1. tetragonal Fe2MnGa (I4/mmm): r²SCAN density 7.69 g/cm³, energy above competing phases 81 meV/atom, cohesive energy 3.90 eV/atom
2. trigonal Li4MnOBr4 (P3m1): r²SCAN density 3.71 g/cm³, energy above competing phases 76 meV/atom, cohesive energy 3.47 eV/atom
3. spinel zinc rhodate: r²SCAN density 7.20 g/cm³, energy above competing phases -39 meV/atom, cohesive energy 4.53 eV/atom
4. hexagonal Cs2LiP (P6_3/mmc): r2SCAN+rVV10 density 3.49 g/cm³, energy above competing phases 93 meV/atom, cohesive energy 2.11 eV/atom